Si4 W3 Zr1 (Pmm2), uniaxial strain ∥ [010]: +1% by DFT (PBEsol) -> maximum first-shell W–neighbour separation r$_{max}$ 2.666 Å, average transverse strain -0.495 %
Re1 Se6 Sn1 W1 (Cm), (001) plane strained biaxially by +1% by PBE+D3(BJ) -> maximum first-shell W–neighbour separation r$_{max}$ 2.631 Å, out-of-plane strain normal to (001) -0.501 %
Mo1 Si8 W3 (C2/m), at p = 4 GPa by DFT (PBEsol) -> maximum first-shell W–neighbour separation r$_{max}$ 2.607 Å, volume change -1.673 %
O5 Sn1 W1 (Pm), uniaxial strain ∥ [001]: -1.2% by DFT (PBE) -> maximum first-shell W–neighbour separation r$_{max}$ 2.059 Å, average transverse strain 0.162 %
C7 Mo6 W1 (Cm), (100) plane strained biaxially by -1% by DFT (PBE) -> maximum first-shell W–neighbour separation r$_{max}$ 2.206 Å, out-of-plane strain normal to (100) 0.518 %
Mo2 Se8 Ta1 W1 (Pmm2), (010) plane strained biaxially by -1.2% by PBE+D3(BJ) -> maximum first-shell W–neighbour separation r$_{max}$ 2.533 Å, out-of-plane strain normal to (010) 0.474 %
S1 Se3 W2 (Cm), (001) plane strained biaxially by +1.6% by r²SCAN+D3(BJ) -> maximum first-shell W–neighbour separation r$_{max}$ 2.545 Å, out-of-plane strain normal to (001) -0.894 %
Mo1 S2 Se2 W1 (Pm), uniaxial strain ∥ [100]: +4.5% by PBE+D3(BJ) -> maximum first-shell W–neighbour separation r$_{max}$ 2.559 Å, average transverse strain -0.941 %
Hf1 O4 W1 (P2$_1$), uniaxial strain ∥ [100]: +3.6% by DFT (r2SCAN) (remark: doubtful) -> maximum first-shell W–neighbour separation r$_{max}$ 2.163 Å
Mo1 O9 W2 (Cmmm), at p = 7.5 GPa by DFT (PBE) -> maximum first-shell W–neighbour separation r$_{max}$ 1.901 Å, volume change -4.049 %
Mo3 Te8 W1 (Imm2), at p = 3 GPa by r²SCAN+rVV10 -> maximum first-shell W–neighbour separation r$_{max}$ 2.711 Å, volume change -6.306 %
Mo1 P4 Ta1 W2 (Cm), (001) plane strained biaxially by +0.8% by DFT (PBEsol) -> maximum first-shell W–neighbour separation r$_{max}$ 2.493 Å, out-of-plane strain normal to (001) -0.567 %
O4 V1 W1 (Pmma), uniaxial strain ∥ [100]: -0.5% by DFT (PBE) -> maximum first-shell W–neighbour separation r$_{max}$ 1.992 Å, average transverse strain 0.166 %
WTiO4 (Cmmm) by DFT (PBEsol) -> maximum first-shell W–neighbour separation r$_{max}$ 2.019 Å
Cr1 Ge2 Si2 W1 (Amm2) by DFT (PBE) -> maximum first-shell W–neighbour separation r$_{max}$ 2.737 Å
Ge1 Si3 W2 (Imma), at p = 1.5 GPa by DFT (PBE) -> maximum first-shell W–neighbour separation r$_{max}$ 2.713 Å, volume change -0.715 %
W4SeS7 (Cm), -1.6% biaxial strain in the (100) plane by PBE+D3(BJ) -> maximum first-shell W–neighbour separation r$_{max}$ 2.523 Å, out-of-plane strain normal to (100) 0.540 %
Co1 Ni1 Pt1 W1 (Pmmm), (001) plane strained biaxially by -0.8% by DFT (PBEsol) -> maximum first-shell W–neighbour separation r$_{max}$ 2.682 Å, out-of-plane strain normal to (001) 0.838 %
Ge1 Mo1 Si7 W3 (Pmm2) by DFT (r2SCAN) -> maximum first-shell W–neighbour separation r$_{max}$ 2.680 Å
W3Mn3B4 (Amm2) by DFT (PBEsol) -> maximum first-shell W–neighbour separation r$_{max}$ 2.335 Å
WMo3Se2Te6 (Cm), -0.5% uniaxial strain along [010] by rev-vdW-DF2 -> maximum first-shell W–neighbour separation r$_{max}$ 2.732 Å, average transverse strain 0.104 %
wurtzite-derived Zn$_3$WN$_4$ by DFT (PBEsol) -> maximum first-shell W–neighbour separation r$_{max}$ 1.885 Å
Re1 W3 (P2/m), (001) plane strained biaxially by -1% by DFT (PBEsol) -> maximum first-shell W–neighbour separation r$_{max}$ 2.741 Å, out-of-plane strain normal to (001) 0.892 %
Mo1 Te4 W1 (C2/m), uniaxial strain ∥ [010]: +2.4% by rev-vdW-DF2 -> maximum first-shell W–neighbour separation r$_{max}$ 2.748 Å, average transverse strain -0.511 %